Computed values

Task: estimate the r2SCAN0 result for orthorhombic ZnCd3S2Se2 (space group Cmm2).
Answer: calculated widest gap in the density of states around E_F 2.838 eV and calculated gap between the highest occupied and lowest unoccupied levels 2.838 eV

Q: What does GGA-PBEsol give for Ru on the Co site in cubic AlCoMn2 (space group F-43m) (1 out of 8) (remark: doubtful)?
A: The substitution energy is 0.33 eV.

Q: What does DFT-LDA give for Na on the W site (site 2 of 2) in monoclinic tungsten trioxide (space group P21/c) (1 out of 8) (remark: doubtful: the moment doesn't fit the electron count, so bands are partly filled on this k-mesh)?
A: The net spin magnetic moment per cell is 2.412 Bohr magnetons and the maximum spin magnetic moment on a single atom is 1.159 Bohr magnetons.

Q: What does PBEsol+D3 give for the (010) facet of monoclinic ZnCdS2 (space group Cm) (5.9 Å thin film) (remark: doubtful: it includes the strain energy of another functional's geometry)?
A: The E_surf is 0.74 J m-2.

Q: What does PBEsol+SOC give for Au substituting for Ni in L12 Ni3Ge (space group Pm-3m) (16.7% Au)?
A: The D(E) averaged from about 0.4 eV below to about 0.4 eV above E_F is 0.575 states/eV per atom.

Task: estimate the r²SCAN result for a neutral Y-on-Pd antisite defect (site 4 of 5) in tetragonal Pd12TaY3 (space group P4/mmm) (supercell of 32 atoms).
Answer: maximum host-atom displacement Δr_max 0.303 Å

Task: estimate the HSE result for the (110) surface of ScNi2Ga (space group Fm-3m) (10.5 Å film).
Answer: calculated bandgap 0.00 eV

Task: estimate the HSE result for Pd on the Al site (site 2 of 3) in orthorhombic aluminum tetraoxycarbide (space group Cmc21) (1 out of 24).
Answer: calculated widest gap in the density of states around E_F 2.067 eV, calculated gap between the highest occupied and lowest unoccupied levels 2.067 eV, net spin magnetic moment per cell 1 Bohr magnetons and maximum spin magnetic moment on a single atom 0.634 Bohr magnetons

Q: What does PET-MAD-S 1.6 (machine-learned potential) give for hexagonal ZrYB4 (space group P6/mmm)?
A: The stiffness matrix element C44 is 167.5 GPa, the polycrystalline Poisson's ratio ν (Hill average) is 0.113, the polycrystalline longitudinal sound velocity is 8.072 km s⁻¹, the transverse sound velocity v_t of the polycrystalline aggregate is 5.332 km s⁻¹ and the Θ_D (elastic) is 776.5 K.

Q: What does MACE-MPA-0 (machine-learned potential) give for As on the P site (next to 4 Cu and 3 Zr) in triclinic Cu2Zr2P3 (space group P-1) (1 out of 12)?
A: The substitution energy is 0.63 eV.

Task: estimate the GGA-PBEsol result for orthorhombic Zn4CuCoMn2 (space group Pmmm).
Answer: D(E) averaged from about 0.4 eV below to about 0.4 eV above E_F 0.586 states/eV per atom, spin polarization near the Fermi level -40.57 % and maximum spin magnetic moment on a single atom 3.003 Bohr magnetons

Task: estimate the r²SCAN result for a neutral vacant Te site (site 1 of 2) in hexagonal Mo6CaTe6 (space group P-6) (26-atom simulation cell, with respect to the elemental phases).
Answer: formation enthalpy 2.48 eV